Calculated properties

HSE06 hybrid DFT predicts that ordered Sc₀.₃₇₅Ga₀.₁₂₅Al₀.₅N (space group Cm, no. 8) has a formation energy per atom of -1.46 eV/atom. r2SCAN meta-GGA gives dinickel boride (space group I4/mcm, no. 140) a formation energy per atom of -0.29 eV/atom. Experimentally, Ni2B (I4/mcm) has a formation enthalpy of -63.8 kJ/mol (tetragonal, 298 K). GGA-PBEsol gives AlSbSn (space group P3̄m1, no. 164) a formation energy per atom of 0.03 eV/atom. GGA-PBEsol predicts that MgCu2SnTe4 (space group I-42m) has a formation energy per atom of -0.27 eV/atom. GGA-PBEsol predicts that Al₂Ir₂NiRu₃ (space group P4/mmm, no. 123) has a formation energy per atom of -0.29 eV/atom. MS-B86bl gives Cu₆NiPt (space group P4/mmm, no. 123) (remark: doubtful: it includes the strain energy of another functional's geometry) a formation energy per atom of -0.05 eV/atom. r²SCAN+D4 predicts that C₁₀H₁₂Sb₂O₄ (space group P1̄, no. 2) (remark: doubtful: it includes the strain energy of another functional's geometry) has a formation energy per atom of -0.20 eV/atom. GGA-PBEsol gives CRuZr₆ (space group P1̄, no. 2) a formation energy per atom of -0.31 eV/atom. DFT-LDA predicts that Cu3POSe3 (space group Cm) (remark: doubtful: it includes the strain energy of another functional's geometry) has a formation energy per atom of -0.38 eV/atom. vdW-DF-cx gives Ag₂Ca₃P₄Zn₂ (space group P3̄m1, no. 164) (remark: doubtful: it includes the strain energy of another functional's geometry) a formation energy per atom of -0.75 eV/atom. DFT-LDA predicts that AsBaP (space group P2₁/m, no. 11) (remark: doubtful: it includes the strain energy of another functional's geometry) has a formation energy per atom of -0.78 eV/atom. r2SCAN meta-GGA gives ordered CdSn₀.₅Ge₀.₅P₂ (space group P1, no. 1) (remark: doubtful: it includes the strain energy of another functional's geometry) a formation energy per atom of -0.12 eV/atom.